Simulation summary

formula, symmetry, case, functional, ionization energy [eV]
anti-Ruddlesden–Popper Ca4As2O, -, "(100) surface plane, 9.0 Å slab", hybrid DFT (HSE06), 3.2
monoclinic In4AlP2As3, C2, "(100) surface plane, 9.4 Å slab", DFT-PBEsol, 4.5